Computed values

formula; space group; system; functional; remark; result
rhodium silicide; Pnma; -; PBEsol + non-self-consistent spin-orbit coupling on rescaled r²SCAN geometries; not checked against measurements; bulk ballistic conductance per area at 300 K (along [100]) 0.118 ×10¹⁵ S/m²
β-Si3N4(0001) with 6.0 F and 6.0 NH per nm²; -; recoil ejection of SiF from the surface, kick 25° from the outward normal at a random open azimuth to the group SiF as a whole, which has 3 Si-N bonds to the surface and whose Si lies 1.28 Å below the highest atom, 1.50 nm² cell at 0 K; PBEsol on r²SCAN geometries; not checked against measurements; frozen-atom removal energy (to take neutral SiF far away with every atom frozen) 13.35 eV